DFT results

[hybrid DFT (HSE06)] aluminium nitride, As substitutional on N, charge +3, spin 1/2, about C1 symmetry, nucleus: Al with 4 N at 1.87 to 1.97 Å, 3.13 Å from the atom with the most spin (remark: the isotropic part lacks core polarization): ²⁷Al Fermi contact coupling A_iso = 10.1 MHz, ²⁷Al anisotropic hyperfine constant b (A∥ = a + 2b) = 1.20 MHz
[r2SCAN on HSE06 geometries] sapphire (aluminum(III) oxide), oxygen divacancy, charge -1, spin 1/2, about Ci symmetry, nucleus: Al with 6 O at 1.84 to 1.98 Å, 5.52 Å from the atom with the most spin, mean of 2 alike (remark: the isotropic part lacks core polarization): ²⁷Al Fermi contact coupling A_iso = 17.1 MHz, ²⁷Al anisotropic hyperfine constant b (A∥ = a + 2b) = 0.66 MHz